{"formula": "orthorhombic Zr2NiSi", "sg": "Amm2", "xc": "DFT-r2SCAN", "unscreened free-carrier plasma energy ħω_p [eV]": 3.48, "lowest principal unscreened plasma frequency [eV]": 2.86, "lowest plasmon energy [eV]": 16.87, "localized surface plasmon resonance quality factor −ε_1/ε_2 at 633 nm": 0.16, "total solar absorptance of an opaque surface [%]": 44, "daylight transmission at 10 nm thickness [%]": 29}
{"formula": "tetragonal SrCuBi2", "sg": "I4/mmm", "xc": "r2SCAN+rVV10", "unscreened free-carrier plasma energy ħω_p [eV]": 5.06, "lowest principal unscreened plasma frequency [eV]": 2.37, "lowest plasmon energy [eV]": 13.01, "localized surface plasmon resonance quality factor −ε_1/ε_2 at 633 nm": 0.27, "total solar absorptance of an opaque surface [%]": 41, "daylight transmission at 10 nm thickness [%]": 61}
{"formula": "hexagonal Zr2WB6", "sg": "P6/mmm", "xc": "DFT-r2SCAN", "unscreened free-carrier plasma energy ħω_p [eV]": 6.43, "lowest principal unscreened plasma frequency [eV]": 6.33, "lowest plasmon energy [eV]": 21.99, "localized surface plasmon resonance quality factor −ε_1/ε_2 at 633 nm": 0.34, "total solar absorptance of an opaque surface [%]": 36, "daylight transmission at 10 nm thickness [%]": 34}
{"formula": "La4AsSe3", "sg": "I4/mmm", "xc": "r2SCAN+rVV10", "unscreened free-carrier plasma energy ħω_p [eV]": 4.75, "lowest principal unscreened plasma frequency [eV]": 4.51, "lowest plasmon energy [eV]": 1.77, "optical transparency window width ΔE above the plasmon [eV]": 0.00, "total solar absorptance of an opaque surface [%]": 52, "daylight transmission at 10 nm thickness [%]": 70}